Computed values

Q: What does HSE give for a Ga atom (bonded to 4 O at 1.82 to 1.89 Å; 3.7 Å from the defect's centre; 1.5 Å into the amorphous InGaZnO4 from the interface) at C on O's site with added F (charge +5; 4.4 Å into the amorphous InGaZnO4 from the interface) in a stack of model 2 of the amorphous SiO2/amorphous InGaZnO4 heterostructure (remark: one small model of the interface; includes a wider rearrangement of the stack; an unsure alignment; atoms move off their sites)?
A: The ground-state IAO charge of Ga is 1.12 e.